At the AFQMC on cohesion (against r²SCAN) level, α-Li3N shows a cohesive energy correction ΔE_coh from AFQMC of 0.07 eV atom⁻¹.
According to r2SCAN, AgAlTeSe in Cc has a D_calc of 5.14 g/cm^3, a decomposition energy ΔE_d (compound minus competing phases) of 14 meV per atom and a cohesive energy of 3.39 eV atom⁻¹.
According to HSE06, As2Te2Se in R-3m has a computed bandgap of 0.88 eV. Experimentally, As2Te2Se (amorphous) has an optical gap of 0.83 eV (298 K, glass; edge at 15% transmission, 0.178 cm thick (absorption about 8 cm-1), optical transmission).
According to PET-MAD corrected by r²SCAN, by classical dynamics, HfGeO4 in I4_1/a has a linear thermal expansivity α averaged over 300–1200 K in molecular dynamics with a DFT-corrected ML force field of 7.4 10⁻⁶/K.
According to r2SCAN, Ir9In5B4 in P-62m has a magnetic moment of 0.00 μB/atom.
According to HSE06, PbLa2Br2 in R-3m has a computed direct gap E_g^dir of 0.83 eV and a computed electronic band gap E_g with SOC included of 0.19 eV.
At the r2SCAN level, the (0001) surface plane of FeCo3Al2 in P-3m1 shows a work function Φ of 4.23 eV.
At the HSE06 level, α-SrCN2 in Pnma shows a computed direct gap E_g^dir of 5.48 eV.